DFT results

Au4OS (space group P-43m)
functional: PBEsol
density: 11.52 g/cm³
mean distance to the nearest neighbour: 2.083 Å
lattice constant a: 4.939 Å
mean distance from the Au site to its 2 nearest neighbours: 2.138 Å

BaSrO2 (space group Imma), P-1 order
functional: LDA
density: 5.753 g/cm³
mean distance to the nearest neighbour: 2.614 Å
lattice constant a: 7.478 Å
lattice constant b: 10.59 Å
lattice constant c: 7.494 Å

FeSi (iron monosilicide) (space group Fm-3m)
functional: PBEsol
remark: not the ground state
density: 5.567 g/cm³
mean distance to the nearest neighbour: 2.322 Å
lattice constant a: 4.644 Å
shortest distance from Fe to another atom: 2.322 Å
measured: FeSi (P213): density 6.1 g/cm³

Ga2Sb2SeTe5 (space group Pm)
functional: PBE+D3(BJ)
density: 6.612 g/cm³
mean distance to the nearest neighbour: 2.835 Å
lattice constant a: 7.037 Å
lattice constant b: 4.082 Å
lattice constant c: 9.900 Å
β of the conventional cell: 103.8 °

Cd4GeS3Te2 (space group I4mm)
functional: LDA
density: 6.316 g/cm³
mean distance to the nearest neighbour: 2.611 Å
lattice constant a: 3.882 Å
lattice constant c: 30.49 Å
mean distance from the Ge site to its 5 nearest neighbours: 2.674 Å

ordered Cd0.6Zn0.4O (space group R-3m)
functional: PBEsol
density: 7.869 g/cm³
mean distance to the nearest neighbour: 2.229 Å
lattice constant a: 3.183 Å
lattice constant c: 39.54 Å
mean distance from the Cd site to its 6 nearest neighbours: 2.329 Å

ZnCl2 (zinc(II) chloride) (space group P4_2/mnm)
functional: PBE
density: 3.328 g/cm³
mean distance to the nearest neighbour: 2.402 Å
lattice constant a: 6.195 Å
lattice constant c: 3.543 Å
mean distance from the Zn site to its 6 nearest neighbours: 2.521 Å
measured: ZnCl2 (tetragonal): density 2.907 g/cm³

TaRePb2Si2 (space group C2/m)
functional: PBEsol
density: 13.12 g/cm³
mean distance to the nearest neighbour: 2.789 Å
lattice constant a: 9.338 Å
lattice constant b: 3.473 Å
lattice constant c: 6.984 Å
β of the conventional cell: 110.5 °

ScIn3Ga2N6 (space group Cm)
functional: PBEsol
density: 6.128 g/cm³
mean distance to the nearest neighbour: 2.020 Å
lattice constant a: 12.51 Å
lattice constant b: 3.400 Å
lattice constant c: 8.093 Å
β of the conventional cell: 105.2 °

Ti3CN2 (space group Fmmm)
functional: r²SCAN
density: 5.225 g/cm³
mean distance to the nearest neighbour: 2.120 Å

InAl2BSb4 (space group P3m1)
functional: r²SCAN
density: 4.927 g/cm³
mean distance to the nearest neighbour: 2.563 Å
lattice constant a: 4.262 Å
lattice constant c: 14.28 Å
mean distance from the Sb site to its first shell of neighbours: 2.622 Å

Cs2PtCl6 (cesium hexachloroplatinate(IV)) (space group Fm-3m), -0.75% uniaxial strain along [001]
functional: PBE
density: 3.774 g/cm³
mean distance to the nearest neighbour: 2.663 Å
shortest distance from Pt to its first shell of neighbours: 2.353 Å
longest distance from Pt to its first shell of neighbours: 2.353 Å
mean transverse strain: 0.218 %
measured: unstrained Cs2PtCl6 (Fm-3m): density 4.197 g/cm³

MnVAsP (space group P3m1)
functional: PBEsol
density: 6.549 g/cm³
mean distance to the nearest neighbour: 2.344 Å
lattice constant a: 3.191 Å
lattice constant c: 6.090 Å
mean distance from the P site to its 6 nearest neighbours: 2.336 Å

CePbGa2O6 (space group R32)
functional: PBE
density: 7.989 g/cm³
mean distance to the nearest neighbour: 2.074 Å
lattice constant a: 5.583 Å
lattice constant c: 13.46 Å
mean distance from the Ga site to its 6 nearest neighbours: 2.018 Å

Si4GeC3 (space group P-43m), -1% biaxial strain in the (001) plane
functional: PBE
density: 3.614 g/cm³
mean distance to the nearest neighbour: 1.995 Å
shortest distance from C to its first shell of neighbours: 1.964 Å
longest distance from C to its first shell of neighbours: 1.969 Å
strain normal to the (001) plane: 0.724 %

Au2PbS3 (space group Cc)
functional: PBE
density: 5.506 g/cm³
mean distance to the nearest neighbour: 2.377 Å
lattice constant a: 7.814 Å
lattice constant b: 16.05 Å
lattice constant c: 6.709 Å
β of the conventional cell: 91.58 °